First-principles data

LAK on r2SCAN geometries gives H-substituted Zn2SnO4 (P4122) (1.56% O-site substitution, [H] = 7.7×10²⁰ cm⁻³) (periodic array of neutral dopants, site beside 3 Zn and 1 Sn, at the undoped r2SCAN lattice, site symmetry 1, no spin-orbit coupling) (remark: not checked against measurements) a ΔE_VBM (doped minus undoped, host cores aligned) of -0.017 eV, a VBM spectral weight of 94 %, a proportion of the VBM wavefunction residing on H of 0.0 %, a host-core-aligned shift of the conduction band minimum (CBM) with doping of 0.108 eV, a conduction-band-edge spectral weight after doping of 97 % and a fraction of the conduction band edge state on hydrogen of 1.3 %.
r2SCAN gives an O atom (bonded to 1 In, 1 Ga and 2 Zn; 2.88 Å from the defect) at an O vacancy holding one H (charge -1; as H on metal; the missing O was bonded to 1 In, 1 Ga and 1 Zn; nearest metals Zn at 2.2 Å, Ga at 2.2 Å, In at 2.5 Å, Ga at 2.8 Å and Zn at 3.1 Å) in amorphous In-Ga-Zn-O (In:Ga:Zn = 1:4:1) (remark: such values missed their lab check; a learned potential made the glass; it may ionize in a larger cell; metals trap two of the electrons, and in HSE06 such forms are almost never as stable as charge +1) a ¹⁷O NMR quadrupolar coupling parameter C_Q of 2.03 MHz and an asymmetry ηQ of the quadrupole coupling tensor of 0.72.
r2SCAN+rVV10 gives the reaction OH(surface) + HBr(g) → Br(surface) + H2O(g) on hydroxylated rutile SnO2(110), with 4.7 terminal OH and 4.7 bridging OH per nm², after replacing 9.3 OH per nm² by Br (1.29 nm² cell) (remark: not checked against measurements; sensitive to the slab's thickness) an avg. reaction energy, zero to current coverage of 0.14 eV and a ΔEr averaged over the coverage interval starting at 7.0 nm⁻² and ending at this coverage of 0.98 eV.
TASK on r2SCAN geometries gives Te-substituted AlAs (F-43m, As-site dopant fraction 6.25%, dopant concentration 1.4×10²¹ cm⁻³) (periodic array of neutral dopants, at the undoped r2SCAN lattice, no spin-orbit coupling) (remark: the same calculation in HSE06 missed its lab check) an optical effective mass of the undoped host in the rigid-band approximation at the same electron concentration of 0.421 m_0 and an unscreened Drude plasma frequency of the pure host with equivalent rigid-band electron doping of 2.11 eV.
LAK on r2SCAN geometries gives an O atom (bonded to 1 In, 1 Ga and 1 Zn; 3.99 Å from the defect) at an O vacancy (charge +2; the missing O was bonded to 2 In and 1 Ga; nearest metals In at 1.7 Å, Ga at 2.1 Å, In at 2.5 Å, Ga at 2.8 Å and Zn at 3.0 Å) in amorphous In-Ga-Zn-O (In:Ga:Zn = 2:3:1) (remark: such values missed their lab check; a learned potential made the glass; includes a lasting rearrangement of the glass) a ¹⁷O NMR quadrupolar coupling parameter C_Q of -4.83 MHz.
HSE06 gives Ir on Zn's site in wurtzite ZnO in P63mc (remark: spin-orbit coupling matters here, and is left out; less sure for a partly filled d or f shell; the host's gap may be too narrow) a transition level ε(0/+1) measured down from the CBM of 0.20 eV.
RPBE//r2SCAN+rVV10 predicts that the reaction O-H* + SiH2I2 → O-SiH2I* + HI (first ligand exchange) on hydroxylated α-Al2O3(0001), with 15.3 bridging OH per nm² (1.37 nm² cell) (remark: r2SCAN+rVV10 missed its lab check on barriers; the saddle covers only part of the step) has a reaction barrier, largest energy increase from a minimum to a saddle of 0.50 eV and an energy of the transition state above the separated reactants of 0.71 eV.
rev-vdW-DF2 predicts that the reaction CO2* → CO* + O* on Ir(111) precovered with 3.9 CO per nm² (1.03 nm² cell) (remark: this method missed its lab check on clean surfaces' barriers) has a transition-state energy relative to the adsorbed reactant of 0.75 eV, an activation barrier for the back reaction starting from separately adsorbed products of 1.27 eV, a TS energy vs. gas-phase reactant of 0.57 eV and a difference in gas-referenced transition-state energy between the covered and clean surfaces (covered − clean) of 0.25 eV.